Simulation summary

DFT-PBEsol gives bismuth sulfide (space group Pccn, #56) a hole mass (harmonic mean over directions) of 0.435 m_e.
optB88-vdW predicts that RbTl2TaSe4 (space group I-42m, #121) has a hole mass (harmonic mean over directions) of 0.619 m_e.